DFT results

bcc sodium by DFT-PBE -> bulk modulus B 8 GPa [measured: bulk modulus 6.61 GPa (bcc, single crystal, from stiffness constants)]